DFT results

With DFT-PBEsol, we obtain for ThGeTe [I4/mmm] a near-Fermi-level density of states (DOS, window half-width ≈ 0.4 eV) of 0.279 states/eV per atom, a G_VRH of 48.04 GPa, a Hill-averaged Young's modulus of 121.2 GPa, an elastic stiffness c11 of 136.8 GPa, an elastic stiffness c12 of 55.09 GPa and an elastic stiffness c13 of 63.55 GPa.
Calculations on FeCoPtNi [R3m] with DFT-PBEsol yield a near-Fermi-level density of states (DOS, window half-width ≈ 0.4 eV) of 1.239 states/eV per atom, a spin polarization P close to the Fermi level of -63.77 % and a maximum local spin moment of 2.727 Bohr magnetons.